DFT results

intermetallic Zr₃RhCu₂ (Cmmm)
functional: r2SCAN
bulk modulus: 139 GPa

intermetallic Lu₅Ir₃ (P6₃/mcm)
functional: r2SCAN
bulk modulus: 104 GPa

intermetallic Sr₂Mg₅Al₅ (Pmmm)
functional: r2SCAN
bulk modulus: 45 GPa

magnesium ruthenium phosphide MgRuP (Pnma)
functional: r2SCAN
bulk modulus: 158 GPa